Computed values

With r2SCAN meta-GGA, we obtain for AlZnCoTi (F-43m, #216) a L* of 77, a CIELAB red-green coordinate a* of 0.00, a b* of 3 and a C* value in CIELAB color space of 3.

Calculations on LaAuSi2 (Cmcm) with r2SCAN meta-GGA yield a L* of 78, a CIELAB red-green coordinate a* of -1, a b* of -1 and a C* value in CIELAB color space of 2.

With r2SCAN meta-GGA, we obtain for RuTaLa (P4/nmm, #129) a L* of 78, a CIELAB red-green coordinate a* of -1, a b* of 3 and a C* value in CIELAB color space of 3.

With r2SCAN meta-GGA, we obtain for Ga3IrRh2Ti3 (P-62m, #189) a L* of 81, a CIELAB red-green coordinate a* of -4, a b* of 3 and a C* value in CIELAB color space of 5.

With r2SCAN meta-GGA, we obtain for SmRu2CP (Cmcm) a L* of 75, a CIELAB red-green coordinate a* of 0.00, a b* of 0.00 and a C* value in CIELAB color space of 0.00.

With r2SCAN meta-GGA, we obtain for AuCaSr (Pnma, #62) a L* of 87, a CIELAB red-green coordinate a* of -1, a b* of 3 and a C* value in CIELAB color space of 3.

With r2SCAN meta-GGA, we obtain for Mn2WTi (Fm-3m, #225) a L* of 84, a CIELAB red-green coordinate a* of 0.00, a b* of 2 and a C* value in CIELAB color space of 2.

With r2SCAN meta-GGA, we obtain for PtPdEu (Imma, #74) a L* of 81, a CIELAB red-green coordinate a* of -2, a b* of 4 and a C* value in CIELAB color space of 4.

With r2SCAN meta-GGA, we obtain for Ag4CuMg3 (I4/mmm, #139) a L* of 85, a CIELAB red-green coordinate a* of 15, a b* of -2 and a C* value in CIELAB color space of 15.

Calculations on Al12Cu7Ba2 (P-6, #174) with r2SCAN meta-GGA yield a L* of 85, a CIELAB red-green coordinate a* of 0.00, a b* of -2 and a C* value in CIELAB color space of 2.

With r2SCAN meta-GGA, we obtain for Pd4La4Sr (I4/m, #87) a L* of 72, a CIELAB red-green coordinate a* of 7, a b* of 2 and a C* value in CIELAB color space of 7.

Calculations on RhYSb (P-62m, #189) with r2SCAN meta-GGA yield a L* of 72, a CIELAB red-green coordinate a* of 0.00, a b* of -1 and a C* value in CIELAB color space of 1.